First-principles data

compound & symmetry & system & method & remark & result \\
\hline
Bi2SbTe3 & P-3m1 & - & rev-vdW-DF2 & - & mass density 7.48 g/cm³; formation energy with respect to competing phases 6 meV per atom; D(E_F) 0.02 per eV per atom \\
Ba2BiIrO6 & R-3 & - & DFT (r2SCAN) & - & mass density 8.39 g/cm³; formation energy with respect to competing phases 20 meV per atom; cohesive energy 4.96 eV atom⁻¹ \\
SrLaZnRuO6 & Pc & (111) face & DFT (r2SCAN) & may be polar & surface energy γ 1.29 J/m^2 \\
Gd2MgNi2 & P4/mbm & - & DFT (r2SCAN) & - & computed band gap E_g 0.00 eV \\